Calculated properties

surface step cyclo[C(CH2CH3)(SiH2)CHCHCHCH]* → cyclo[C(CH2CH3)(SiH)CHCHCHCH]* + H* on the Ni-terminated δ-Ni2Si(100) surface, axes b < a < c by harmonic transition-state theory on r2SCAN+rVV10//rev-vdW-DF2 (remark: the same calculation in rev-vdW-DF2 missed its lab check on barriers) -> log10 of the forward rate constant in s⁻¹ at 200 °C 11.9, log10 of the forward rate constant in s⁻¹ at 300 °C 12.2, log10 of the forward rate constant in s⁻¹ at 400 °C 12.4, base-10 logarithm of the per-site reverse rate constant in s⁻¹ at 300 °C and unit coverages 11.4
the reaction MoO2(NH2)Br* → MoO2(NH2)* + Br* on Mo/N-terminated β-Mo2N(001) by RPBE//rev-vdW-DF2 (remark: the top lies below the separated reactants or products) -> forward barrier Ea,fwd, referenced to the adsorbed reactant 0.27 eV
interstitial O in the Σ5 (310)[001] symmetric tilt GB of the L1_2 phase Al3Sc, preferred segregation site, areal solute density 1/1.06 nm⁻² by DFT-r2SCAN -> distance from the O solute to the nearest Al atom 1.80 Å, distance from the O solute to the nearest Sc atom 2.05 Å, Voronoi volume of the O solute 12.9 Å^3
unsupported (-111) nanosheet comprising 2 cationic layers of m-Hf0.5Zr0.5O2 (P21/c), alternating Hf/Zr planes, optimized in-plane lattice constants, areas from the as-cut cell, no adsorbates by r2SCAN+rVV10 (remark: not checked against measurements) -> average bond distance in metal layer 1 counting from the face with the higher vacuum energy 2.102 Å, average bond distance in metal layer 2 counting from the face with the higher vacuum energy 2.103 Å
clean (110) surface of RuAl, Br atom (bonded to 2 Ru and Al of the surface; one of 2 alike) of reacted SiBr4 (split into BrSi (on Ru), 2 × Br (on Al and Ru) and Br (on Ru)), surface concentration Γ = 1.00 nm⁻² by RPBE ΔSCF on r2SCAN+rVV10 geometries (remark: its lab check passed, but had no case like this; other products may be lower) -> Br 3d5/2 core-electron binding energy (CEBE) from EF on a scale anchored to one measured line 69.13 eV
H2 on Ru(10-15) with 11.8 preadsorbed O atoms per nm², slab area 1.35 × 10⁻¹⁴ cm² per cell by optB88-vdW//rev-vdW-DF2 (remark: the same calculation in rev-vdW-DF2 missed its lab check on clean surfaces; the search may have missed a lower arrangement of the layer) -> surface binding energy of the adsorbate, Eb (negative if bound) -0.25 eV
bare TiSi2 (001) substrate (C54 phase), surface Ti atom (bonded to H and 8 Si, and to Si of the adsorbate; 0.1 Å above the adsorbate-free surface's top heavy atom; one of 3 alike) beside intact adsorbed Si2H6, surface concentration Γ = 0.64 nm⁻² by r2SCAN ΔSCF on r2SCAN+rVV10 geometries (remark: its lab check passed, but had no case like this; the thin slab distorts; the surface is metastable, as it has a lower form; partly dissociated, with a bond stretched by over 18%; its calibration, in a metal, may not carry over; at best metastable, as a reacted form is lower) -> Ti 2p3/2 core-electron binding energy (CEBE) from EF on a scale anchored to one measured line 453.90 eV
SnO2 (space group P42/mnm) with 3.12% of the Sn atoms replaced by Zr (8.6×10²⁰ cm⁻³), without spin-orbit coupling, periodic arrangement of neutral dopant atoms, undoped bulk r2SCAN cell dimensions by TASK on r2SCAN geometries (remark: not checked against measurements) -> VBM shift upon doping, with host-core alignment -0.004 eV, valence-band-edge spectral weight after doping 100 %, Zr contribution to the valence band maximum 0.0 %, dopant-induced CB edge shift (host-core reference) 0.136 eV, fraction of spectral weight preserved at the conduction band edge 95 %, Zr share of the CB edge 0.4 %
process e⁻ + Ir(CO)2(NO) → Ir(CO)(NO)⁻ + CO (DEA, gas phase) by CCSD(T)//ωB97X-D3(BJ) (remark: not checked against measurements; some of this molecule's thresholds have a large triples correction) -> thermochemical reaction threshold ΔE(0 K) 0.04 eV
gaseous ZrCl2(NMe2)⁻, anion of: dichloro(dimethylamido)zirconium by ωB97M-V//ωB97X-D3(BJ) -> ground state multiplicity M 1
InMe3 adsorbed on bare bixbyite In2O3(111), coverage 0.56 per nm², reacted: split into InC2H6 (on O) and CH3 (on O), 1 In-C bond opened by rev-vdW-DF2//r2SCAN+rVV10 (remark: not checked against measurements; electrons probably enter the slab's conduction band, so it's sensitive to the cell and method; other products may be lower) -> adsorption energy of the reacted state relative to the gas-phase molecule (negative if exothermic) -2.50 eV
amorphous multicomponent oxide with In, Ga and Zn cations in a mole ratio of 1:4:1, Ga atom (bonded to 5 O; to 6 O without the defect; 3.89 Å from the defect) at interstitial H (charge -1; as a hydroxyl; nearest metals Ga at 2.4 Å, Ga at 2.4 Å, Ga at 2.5 Å, In at 2.7 Å and In at 2.9 Å) by DFT-r2SCAN (remark: not checked against measurements; a learned potential made the glass; metals trap two of the electrons, and in HSE06 such forms are almost never as stable as charge +1; includes a lasting rearrangement of the glass; without the cell's charged background, about 0.2 eV higher per unit of positive charge; with the core hole its sign may differ) -> Ga 1s XPS binding energy shift (initial-state approximation) referenced to the mean of all Ga sites in the defect-free film 0.15 eV, initial-state ΔBE(Ga 1s) vs. the same atom without the defect 0.11 eV
pristine α-Al2O3(0001), surface Al atom (bonded to 3 O, and to Cl of the adsorbate; 0.5 Å above the adsorbate-free surface's top heavy atom) beside reacted SiCl4 (split into Cl3Si (on Al and O) and Cl (on Al)), surface concentration Γ = 0.73 nm⁻² by r2SCAN on r2SCAN+rVV10 geometries (remark: other products may be lower) -> initial-state Bader charge of Al (no core hole) 2.47 e, q_Bader(Al) with the core hole (hole charge included) 2.89 e
oxygen vacancy near the SiO2/Si(110) interface, 0.9 Å from interface 2 in a-SiO2, coordinated by 2 Si by DFT-HSE06 (remark: one site in one model) -> total spin magnetization in charge state 0 0.00 μB, nearest Si–Si spacing across the vacancy for q = 0 2.54 Å
α-quartz germanium oxide [P3_121], B(Ge) defect, charge +1, spin 1, about C1 symmetry, nucleus: O with 2 Ge at 1.73 to 1.75 Å, 4.74 Å from the atom with the most spin by DFT-HSE06 (remark: a lower, rearranged state exists) -> isotropic ¹⁷O HFCC 0.53 MHz, anisotropic part b of the ¹⁷O hyperfine interaction (A∥ = a_iso + 2b) -3.07 MHz, CQ(¹⁷O) -8.09 MHz, η_EFG 0.53, atomic spin population (Voronoi partitioning) 0.033 electrons, PAW-sphere p spin population of the atom 0.030 electrons
Mo(cyclo[CCHCHCHCH])Cp adsorbed on Si-terminated Mo5Si3(110) by rev-vdW-DF2 (remark: this method missed its lab check) -> formation energy, ΔE_form, using solid Mo, CH4 gas and H2 gas as references 9.66 eV
the gas-phase reaction [Mg(NCO)2]2 → 2 Mg(NCO)2 by r2SCAN-D4//PBE0-D3(BJ) (remark: not checked against measurements) -> ΔH_diss at 298 K 208.4 kJ mol⁻¹
SiGe (F-43m) with P replacing 3.7% of the Ge atoms (8.7×10²⁰ cm⁻³), ordered alloy, neutral dopants in a periodic supercell, undoped r2SCAN lattice parameters, without SOC by LAK on r2SCAN geometries (remark: the same calculation in HSE06 missed its lab check) -> computed Δ(EC − EV) of the pristine host with the same density n of jellium-compensated electrons -0.004 eV, electron optical effective mass (undoped host, same electron concentration, jellium background) 0.385 m0, unscreened ħω_p (undoped host, same electron count, jellium background) 1.76 eV
free pair of neutral vanadium and cadmium atoms, lowest-energy state found, with respect to the isolated atoms by scalar-relativistic CCSD(T) (remark: not checked against measurements) -> interaction potential at an internuclear distance of 0.3 Å 7293.3 eV, interaction potential at an internuclear distance of 0.35 Å 4906.4 eV, interaction potential at an internuclear distance of 0.4 Å 3430.7 eV, interaction potential at an internuclear distance of 0.45 Å 2474.0 eV, interaction potential at an internuclear distance of 0.5 Å 1835.1 eV, interaction potential at an internuclear distance of 0.6 Å 1026.2 eV
hydroxylated (0001) slab of wurtzite ZnO (bridging OH: 5.6 nm⁻²), O atom (in ClMoO2; bonded to Mo) of the adsorbed product of the step O-H* + MoO2Cl2 → O-MoO2Cl* + HCl, surface concentration Γ = 0.92 nm⁻² by r2SCAN ΔSCF on r2SCAN+rVV10 geometries (remark: its lab check passed, but had no case like this; the slab has an unscreened polarization field; the slab's own field lowers the top's lines by roughly 0.2 eV against the substrate's; the product may have lower forms) -> O 1s BE shift from the substrate line (initial-state part only) 0.71 eV
silanol-terminated SiO2(101) in the α-cristobalite structure, αOH = 4.9 OH/nm² (single silanols only), reaction O-Hf(C5H5)(NMe2)2* + H2O2 → O-Hf(C5H5)(NMe2)(OOH)* + HNMe2 (co-reactant's ligand exchange; following O-H* + HfCp(NMe2)3 → O-Hf(C5H5)(NMe2)2* + HNMe2; the grafted Hf is bonded to one O of the surface), slab model with a 1.63 nm² lateral cell by ωB97M-V//r2SCAN+rVV10 (remark: not checked against measurements) -> ΔE_ads before reaction (negative if bound) -0.71 eV, energy of reaction between isolated reactants and isolated products -0.56 eV, energy change from the separated reactants to the separated products, at the energetically preferred site found -0.87 eV, reaction energy to the adsorbed product state, referenced to the separated reactants, before desorption -1.27 eV, desorption energy of the gaseous product 0.72 eV
zinc-blende aluminum monophosphide, As(P) defect, electrically neutral by HSE06 (partly with r2SCAN force constants) + T-matrix and Boltzmann transport (remark: the same calculation in r2SCAN missed its lab check) -> defect concentration for a 10% reduction in lattice thermal conductivity at 300 K 1.1e+19 cm⁻³, defect concentration for a 50% reduction in lattice thermal conductivity at 300 K 1.7e+20 cm⁻³
InAs (F-43m) with Sn replacing 3.12% of the In atoms (5.6×10²⁰ cm⁻³), non-SOC calculation, ordered array of charge-neutral dopants, undoped r2SCAN+rVV10 cell parameters by TASK on r2SCAN geometries (remark: not checked against measurements; the sampled k-points may miss some valleys) -> EF − E_CBM of the pure host at equal electron concentration with a homogeneous compensating background charge 1.258 eV
nitrogen-on-oxygen substitutional defect in amorphous indium-gallium-zinc oxide (In:Ga:Zn molar ratio of 2:1:2), mean across sites, EF at CBM, reservoirs ½N2 and ½O2 by DD-PBE0 (remark: a learned potential made the glass; not checked against measurements, and a related check on crystals missed; a single hole may be bound too weakly) -> formation energy of the defect in the 0 charge state 4.74 eV
rutile TiO2/SiO2 (001) superlattice, 1 and 1 cation planes in turn, stress-free, space group Cmmm by DFT-PBEsol (remark: not checked against measurements) -> lowest Γ-point optical phonon frequency (12-atom cell, no LO-TO splitting) 72 1/cm, max. optical phonon freq. at Γ (12-atom cell, no NAC) 848 1/cm
system of two uncharged Na atoms in free space, lowest-energy state found, with respect to the isolated atoms by scalar-relativistic ωB97M-V (remark: not checked against measurements) -> interaction potential at an internuclear distance of 1.4 Å 5.644 eV, interaction potential at an internuclear distance of 1.5 Å 3.802 eV, interaction potential at an internuclear distance of 1.6 Å 2.597 eV, interaction potential at an internuclear distance of 1.8 Å 1.181 eV, interaction potential at an internuclear distance of 2 Å 0.386 eV, interaction potential at an internuclear distance of 2.2 Å -0.121 eV
interstitial N at the coincidence interface of B20 CoSi(001) with TiN(001), interfacial solute density of one atom per 0.77 nm², 4:9 surface cells in coincidence at 0°, TiN side strained by -2.4% and -2.4% by DFT-r2SCAN (remark: not checked against measurements; an idealized interface, with no sites tried inside the TiN; the host has moments that may be an artifact; the interface was relaxed in a higher electronic state) -> bulk-to-free-surface segregation energy of an interstitial solute, bulk CoSi to CoSi fracture surface (negative ⇒ segregation favoured) -3.15 eV
amorphous HfO2 with 6.7 OH per nm², reaction O-H* + HfI4 → O-HfI3* + HI at a full inhibitor layer of ethanol (bound by EtOH + OH* → C2H5O* + H2O; 5.9 per nm²), 1.19 nm² cell by HSE06-D3(BJ)//r2SCAN+rVV10 (remark: not checked against measurements; one patch of a glass that a learned potential made; the separated products may be too high) -> ΔE, separated reactants → separated products -0.56 eV
polar orthorhombic (Pca21) HfO2 with Y on 6.25% of the cation sites and compensating vacancies on 1.56% of the O sites, stress-free, one quasi-random Hf30Y2O63 cell, uniform polarization reversal with the polar and spacer layers swapping roles by HSE06 on r2SCAN+rVV10 geometries (remark: another path to the same state is lower) -> computed energy band gap (at the transition state) 5.13 eV
zirconium trialuminide [I4/mmm], Al(i) defect, D0_23 structure by r2SCAN + transition-state theory with r2SCAN vibrations (remark: this method missed its lab check on diffusion in compounds) -> log10 D_defect (cm²/s) at 300 °C, in-plane (⊥ c) -7.4
amorphous In-Ga-Zn oxide (In:Ga:Zn = 4:1:1), O atom (bonded to 4 In; 2.06 Å from the defect) at interstitial H (charge -1; as a hydroxyl; nearest metals Ga at 2.4 Å, In at 2.6 Å, In at 2.7 Å, In at 2.8 Å and In at 3.2 Å) by LAK on r2SCAN geometries (remark: such values missed their lab check; a learned potential made the glass; metals trap two of the electrons, and in HSE06 such forms are almost never as stable as charge +1; includes a lasting rearrangement of the glass) -> C_Q(¹⁷O) -2.00 MHz
fully strained Al0.25Ga0.75As epilayer on GaAs(001), Ga atom (bonded to 4 As at 2.46 Å; 6.4 Å into the Al0.25Ga0.75As from the interface) in a stack by DFT-HSE06 (remark: one small model of the interface; the alloy is an ordered stand-in) -> ground-state intrinsic atomic orbital charge q_IAO of Ga 0.09 e